First-principles data

1. Rb2KNi2F7 (I4/mmm, no. 139): r2SCAN+U energy separation to the next valence band of the same spin 0.00 eV